Calculated properties

Co3RuPd4Si4 in I-42m; HSE12s (remark: doubtful: the cell isn't fully relaxed); electronic DOS in a window of about ±0.4 eV centered on the Fermi energy: 0.171 states/eV per atom; near-E_F spin polarization: -43.54 %; maximum local spin moment: 2.123 μB; mixing energy relative to CoPdSi and RuPdSi in the P4/nmm structure: -343.0 meV/atom
Sc2ZnAl in P4/mmm, +3% biaxial strain in the (110) plane; HSE06; lowest optical-branch frequency at the BZ center (negative for an imaginary mode): 139.8 cm^-1
tetragonal W₂CuNi in P4/mmm; PBEsol; mean atomic volume: 13.2 A^3/atom
rhombohedral Ga₂AlAs₂Sb₅ in R3m; HSE06; calculated band-gap energy: 0.00 eV
tetragonal Co₂Pt₂NiAl in P4mm; MACE-MPA-0 (machine-learned potential); polycrystalline shear modulus in the Voigt-Reuss-Hill approximation: 86.55 GPa; Young's modulus (Voigt–Reuss–Hill average): 226.1 GPa; elastic constant C11: 332.7 GPa; elastic constant C12: 101.8 GPa; elastic constant C13: 166.7 GPa; elastic constant C33: 223.3 GPa
orthorhombic BaSrCa₂I₈ in Immm; PBEsol; hole effective mass (harmonic mean over directions): 1.437 m0; maximum zone-centre phonon frequency ω_max of the modelled cell: 184.1 cm^-1; mixing energy relative to SrCaI₄ and BaCaI₄ in the Cmmm structure: 1.380 meV/atom
hexagonal TiCoGe in P-62m, biaxially strained by +3.6% in the (0001) plane, cell otherwise fixed; r2SCAN; calculated band-gap energy: 0.00 eV
L21 GdPd₂In; PET-OMat-S (machine-learned potential); lowest optical-branch frequency at the BZ center (negative for an imaginary mode): 51.23 cm^-1
monoclinic Ga₂BAlN₃Sb in Pm, in the unit cell of Ga₂BAlN₃As; SevenNet-l3i5 (machine-learned potential) (remark: without LO-TO splitting); maximum zone-center phonon frequency (no LO-TO splitting): 855 cm^-1
orthorhombic FeB in Cmcm, [100]–[001] shear strain: +2.25%; PBEsol; lowest optical-branch frequency at the BZ center (negative for an imaginary mode): 231.2 cm^-1
ZrHf2W in P4/mmm, on the lattice of ZrTi2W; PBEsol; electronic DOS in a window of about ±0.2 eV centered on the Fermi energy: 1.304 states/eV per atom; average v_F: 4.362 10⁵ m/s; Drude plasma energy ħω_p averaged over directions: 7.082 eV; intraband plasma frequency ω_p (E ∥ ab): 7.631 eV; intraband plasma frequency ω_p (E ∥ c): 5.832 eV; direction-averaged ρλ: 5.051 10⁻¹⁶ Ω m²
orthorhombic Hf₂AlSi₂ in Immm, biaxially strained by +1.6% in the (010) plane, cell otherwise fixed; PET-MAD-S 1.6 (machine-learned potential); lowest optical-branch frequency at the BZ center (negative for an imaginary mode): 86.84 cm^-1
Ga3Al2BAs6 in P3m1, +0.8% biaxial strain in the (0001) plane; HSE06; lowest optical-branch frequency at the BZ center (negative for an imaginary mode): 43.86 cm^-1
tetragonal Pd₂AgAl in P4/mmm; LAK; mean atomic volume: 16.2 A^3/atom
Ag2NaIrH6 in Fm-3m; PBEsol; electron effective mass: 0.61 m0
La2Au4ZnCd3 in C222; WC (remark: doubtful: it includes the strain energy of another functional's geometry); mixing energy relative to LaAu₂Zn₂ and LaAu₂Cd₂ in the I4/mmm structure: 5.530 meV/atom